At the r²SCAN level, a neutral Sc vacancy (next to 3 S) in Sc8PTe3S3 (space group R-3m) (supercell size: 30 atoms, reference: pure elements) shows a defect formation energy of 1.1 eV.
According to OFR2, the (110) surface of ZnV2O6 (space group Amm2) (7.4 Å film) has an EA of 5.4 eV.
According to PET-OMAD-S (machine-learned potential), the (010) surface of InAl3AsSb3 (space group Cm) (8.7 Å film) has a surface energy of 0.5 J/m2.
At the r²SCAN+D3(BJ)-ATM level, P substituting for Te (site 2 of 4) in HfTiSe2Te2 (space group P3m1) (1 in 12) shows a near-Fermi-level density of states (DOS, window half-width ≈ 0.4 eV) of 0.286 states/eV per atom.
At the GGA-PBEsol level, Pt substituting for In in In2Ge2O7 (space group Fd-3m) (1-in-8 replacement) shows a total magnetic moment per cell of 1 μB and a largest single-site spin moment (m_max) of 0.496 μB.
At the r²SCAN+D3(BJ)-ATM level, SrRhZn (space group Pnma) shows a calculated energy gap of 0.0 eV.
At the GGA-PBEsol level, MgCN2 (space group R-3m) shows a calculated energy gap of 3.7 eV.
According to r²SCAN+SOC, a neutral Sb vacancy in Pd6InSb (space group P4/mmm) (32-atom supercell) has a near-Fermi-level density of states (DOS, window half-width ≈ 0.4 eV) of 0.668 states/eV per atom.
According to HSE06+D3(BJ), a free-standing 2D crystal of ordered Hf0.75Ti0.25Te2 (space group R-3m) (1 layer thick) has a calculated energy gap of 0.0 eV.
At the GGA-PBEsol level, a neutral Se vacancy (next to 4 Hg) in Hg3Zn3S4Se2 (space group Cm) (supercell size: 36 atoms, reference: pure elements) shows a defect formation energy of 0.9 eV.
According to r²SCAN, InGa3P2As2 (space group Cm) has a hole effective mass (harmonic mean over directions) of 0.205 m0 and a mixing enthalpy with respect to Pmc21 In2PAs and Pmc21 Ga2PAs of 25.81 meV/atom.
At the HSE level, a Ba3Mg4La(110) slab (space group P4/mmm) (8.8 Å thick layer) shows a calculated energy gap of 0.0 eV.